Calculations on oxygen at the coincidence interface of iridium (111) with silicon-terminated 3C-SiC(111) (most stable solute position, Γ = 1/0.77 atoms/nm², 4:3 interface supercell, twisted by 30°, SiC lattice strained 1.9% and 1.9%) with r²SCAN (remark: an idealized interface, with no sites tried inside the SiC) yield a closest O-C separation at the solute atom of 1.45 Å, a closest O-Si separation at the solute atom of 1.64 Å, a q_Bader of the O solute of -1.37 e and a V_Voronoi of the O solute of 10.4 Å³.